{"compound": "zircon-type ZrSiO4", "system": "interstitial H next to F incorporated on the O sublattice, charge -1, spin 1/2, about C1 symmetry, nucleus: O with 1 Si at 1.61 Å and 2 Zr at 2.19 Å, 2.19 Å from the atom with the most spin, the lower in isotropic coupling's size of 2 such", "method": "HSE06", "smallest-magnitude principal value of the ¹⁷O hyperfine tensor [MHz]": -1.86, "principal component of A(¹⁷O) with the second-largest magnitude [MHz]": 3.57, "¹⁷O HFC principal value Aii (greatest in magnitude) [MHz]": 3.98, "core contribution to the ¹⁷O Fermi contact term [MHz]": 0.65}
{"compound": "bixbyite In2O3", "space_group": "Ia-3", "system": "Ir on In's site, charge +2, spin 1, on the In site with 6 O at a mean 2.18 Å, about Ci symmetry, nucleus: O with 1 Ir at 2.01 Å and 3 In at 2.23 to 2.28 Å, 2.01 Å from the atom with the most spin, mean of 2 alike", "method": "HSE06", "smallest-magnitude principal value of the ¹⁷O hyperfine tensor [MHz]": 1.56, "principal component of A(¹⁷O) with the second-largest magnitude [MHz]": 3.15, "¹⁷O HFC principal value Aii (greatest in magnitude) [MHz]": -8.31, "core contribution to the ¹⁷O Fermi contact term [MHz]": 1.68}
{"compound": "alpha-Al2O3", "system": "Nb incorporated on the Al sublattice, charge -1, spin 3/2, about C3 symmetry, nucleus: O with 4 Al at 1.85 to 2.00 Å, 3.23 Å from the atom with the most spin, mean of 3 alike", "method": "HSE06", "smallest-magnitude principal value of the ¹⁷O hyperfine tensor [MHz]": -0.76, "principal component of A(¹⁷O) with the second-largest magnitude [MHz]": -0.84, "¹⁷O HFC principal value Aii (greatest in magnitude) [MHz]": -2.24, "core contribution to the ¹⁷O Fermi contact term [MHz]": 0.17}
{"compound": "monoclinic ZrO2", "system": "Cr incorporated on the Zr sublattice, charge -1, spin 3/2, about C1 symmetry, nucleus: O with 3 Zr at 2.08 to 2.14 Å, 2.79 Å from the atom with the most spin", "method": "HSE06", "smallest-magnitude principal value of the ¹⁷O hyperfine tensor [MHz]": -1.85, "principal component of A(¹⁷O) with the second-largest magnitude [MHz]": -1.92, "¹⁷O HFC principal value Aii (greatest in magnitude) [MHz]": -4.82, "core contribution to the ¹⁷O Fermi contact term [MHz]": 0.43}
{"compound": "monoclinic HfO2", "system": "W incorporated on the Hf sublattice next to Ca incorporated on the Hf sublattice, charge -1, spin 1/2, about C1 symmetry, nucleus: O with 1 W at 1.91 Å, 1 Hf at 2.03 Å and 1 Ca at 2.22 Å, 1.91 Å from the atom with the most spin", "method": "HSE06", "smallest-magnitude principal value of the ¹⁷O hyperfine tensor [MHz]": 5.93, "principal component of A(¹⁷O) with the second-largest magnitude [MHz]": 6.94, "¹⁷O HFC principal value Aii (greatest in magnitude) [MHz]": -7.16, "core contribution to the ¹⁷O Fermi contact term [MHz]": 1.10}
{"compound": "cubic Y2O3", "system": "Y vacancy next to F incorporated on the O sublattice, charge -1, spin 1/2, on the Y site with 6 O at a mean 2.28 Å, about C1 symmetry, nucleus: O with 4 Y at 2.26 to 2.32 Å, 2.79 Å from the atom with the most spin", "method": "HSE06", "remark": "this charge is never the stable one", "smallest-magnitude principal value of the ¹⁷O hyperfine tensor [MHz]": 0.98, "principal component of A(¹⁷O) with the second-largest magnitude [MHz]": 1.02, "¹⁷O HFC principal value Aii (greatest in magnitude) [MHz]": -21.2, "core contribution to the ¹⁷O Fermi contact term [MHz]": 6.10}
{"compound": "HfZrO4", "space_group": "Pc", "system": "C on O's site next to Y on Hf's site, polar orthorhombic phase, Hf and Zr in alternate (001) planes, charge 0, spin 1/2, on the O site with 2 Hf and 2 Zr at a mean 2.19 Å, about C1 symmetry, nucleus: O with 2 Zr at 2.03 to 2.17 Å and 1 Hf at 2.11 Å, 2.69 Å from the atom with the most spin", "method": "HSE06", "remark": "this charge is never the stable one", "smallest-magnitude principal value of the ¹⁷O hyperfine tensor [MHz]": -6.93, "principal component of A(¹⁷O) with the second-largest magnitude [MHz]": -7.02, "¹⁷O HFC principal value Aii (greatest in magnitude) [MHz]": -22.4, "core contribution to the ¹⁷O Fermi contact term [MHz]": 3.90}